According to rev-vdW-DF2//r2SCAN+rVV10, the reaction NH2(surface) + 1/2 F2(g) → F(surface) + 1/2 N2(g) + H2(g) on GaN(10-10) whose top Ga and N atoms carry one NH<sub>2</sub> and one H respectively, after F has displaced 2.0 NH<sub>2</sub> per nm² (A = 0.99 nm² per surface cell) (remark: not checked against measurements) has a mean differential reaction energy over the range from zero to this coverage of -2.78 eV.